Q: What does HSE06 hybrid DFT give for SnGe3O4 (I4mm) (remark: doubtful: it includes the strain energy of another functional's geometry)?
A: The E_mix (ref. SnO and GeO, both P4/nmm) is 5.257 meV per atom.